Computed values

1. gaseous PtBr(CO)2⁻, singlet, anion of: bromodicarbonylplatinum: ωB97X-D3(BJ) Pt-Br distance 2.574 Å, Pt-C distance (center to ligand) 1.877 Å, Br-Pt-C angle 115 degrees, C-Pt-C angle 129 degrees